Calculated properties

crystal, symmetry, theory, result
AcTaO4, C2/c, r2SCAN meta-GGA, ρ 8.82 g/cc; energy relative to competing phases 28 meV atom⁻¹; cohesive energy of the solid 7.29 eV atom⁻¹
EuAg7TiV7O8F32, P1, r2SCAN meta-GGA, ρ 4.65 g/cc; energy relative to competing phases 16 meV atom⁻¹; cohesive energy of the solid 4.61 eV atom⁻¹
ThPt3, P63/mmc, r2SCAN meta-GGA, ρ 18.01 g/cc; cohesive energy of the solid 6.89 eV atom⁻¹; density of states at the Fermi level 0.292 per eV per atom
Na3LuY2(P2S6)3, P-1, r2SCAN+rVV10, ρ 3.00 g/cc; energy relative to competing phases 0 meV atom⁻¹; cohesive energy of the solid 4.18 eV atom⁻¹
NaPb14GdS16, I4/mmm, r2SCAN+rVV10, ρ 7.20 g/cc; energy relative to competing phases 9 meV atom⁻¹; cohesive energy of the solid 3.89 eV atom⁻¹
MoRe16OsAs42, Cm, rev-vdW-DF2, ρ 10.34 g/cc; energy relative to competing phases 8 meV atom⁻¹; density of states at the Fermi level 0.44 per eV per atom
Ga2HfSe2S2, P-3m1, r2SCAN meta-GGA, ρ 5.18 g/cc; energy relative to competing phases 6 meV atom⁻¹; cohesive energy of the solid 4.45 eV atom⁻¹
TiMo2Al5Si, C2, r2SCAN meta-GGA, ρ 4.92 g/cc; energy relative to competing phases 191 meV atom⁻¹; cohesive energy of the solid 4.56 eV atom⁻¹; density of states at the Fermi level 0.55 per eV per atom